According to r²SCAN ΔSCF on r²SCAN+rVV10 geometries, a surface Rh atom (bonded to 9 Rh, and to Co of the adsorbate; level with the adsorbate-free surface's top heavy atom) beside the adsorbed product of the step CoCp(CO)2 → Co(C5H5)(CO)* + CO* on pristine rhodium (111) substrate (at a coverage of 1.01/nm²) (remark: its lab check passed, but had no case like this; the product may have lower forms) has a core-level Rh 3d5/2 binding energy (from the Fermi level, calibrated to one measured line) of 307.06 eV, a core-level Rh 3d5/2 binding-energy shift (relative to the substrate's own line) of -0.16 eV, an initial-state part of the Rh 3d5/2 shift (relative to the substrate's own line) of -0.25 eV and a final-state (screening) part of the Rh 3d5/2 shift (relative to the substrate's own line) of 0.09 eV.